1. gaseous W(OSi(NH2)3)Cl4: ωB97M-V//ωB97X-D3(BJ) ground-state spin multiplicity 2
2. gaseous Ni(CH3)Cp: ωB97M-V//ωB97X-D3(BJ) ground-state spin multiplicity 3
3. gaseous Co(tfac)3, tfac: trifluoroacetylacetonato: ωB97M-V//PBE0-D3(BJ) ground-state spin multiplicity 1
4. gaseous Mo(OAc)3, name: tris(acetato)molybdenum: ωB97M-V//ωB97X-D3(BJ) ground-state spin multiplicity 4